Calculated properties

[HSE06@PBE] Sb2Se3 [Pnma], ultrathin sheet, thickness of 2 layers: calculated direct band gap = 1.343 eV; vs experimental value: bulk Sb2Se3 (Pnma): smallest direct gap = 1.22 eV
[DFT (PBE)] Hf3ZrSe8 [C2/m], neutral Zr interstitial, 24-atom cell, from the pure elements (remark: doubtful: it includes the strain energy of another functional's geometry): ΔEf = -0.98 eV
[SevenNet-0 (machine-learned potential)] tiemannite (HgSe), (110)-oriented surface, 8.8 Å slab: surface energy σ = 0.07 J/m^2
[DFT (PBE)] delafossite PdCoO2 [R-3m], O_i× center, calculated in a cell of 28 atoms (remark: doubtful: the average over energy may be far from the value at the Fermi level itself, and can even change the other way): density of electronic states g(E) within roughly 0.4 eV on either side of the Fermi level = 0.360 states/eV per atom
[DFT (PBEsol)] NbGa3 [I4/mmm]: unit cell dimension a = 3.781 Å, lattice parameter c = 8.688 Å, crystallographic density Dx = 8.077 g/cc, average distance from each atom to its closest neighbor = 2.674 Å, shortest interatomic contact = 2.674 Å; vs experimental value: a = 3.79 Å (TiAl3 type (DO22))
[DFT (PBEsol)] L12 NiAu3 [Pm-3m], (111) surface, 6.8 Å film: surface energy σ = 1.16 J/m^2
[r2SCAN meta-GGA] Hf3Mo2WN6 [P3] (remark: doubtful: it includes the strain energy of another functional's geometry): formation enthalpy = -1.23 eV atom⁻¹
[DFT (PBEsol)] MgZn2O3 (11-20) surface [P3m1], 8.1 Å slab: valence band maximum below the vacuum level = 5.68 eV
[DFT (PBEsol)] YPb2VO6 (010) surface [Amm2], 12.4 Å slab: conduction band minimum below the vacuum level = 4.18 eV
[DFT (PBEsol)] Ge2Si5C [I-4], Li_i× center, vs. pure elements, 32 atoms/cell (remark: doubtful: it includes the strain energy of another functional's geometry): ΔEf = 0.27 eV
[MACE-MPA-0 (machine-learned potential)] Sr2HfZrO6 [I4/m]: highest zone-center phonon frequency of the computed cell = 775.0 cm⁻¹
[MS2] CsICl2 [R-3m]: calculated maximum bandgap in the neighbourhood of the Fermi energy = 2.699 eV, calculated ε(lowest unoccupied) − ε(highest occupied) = 2.699 eV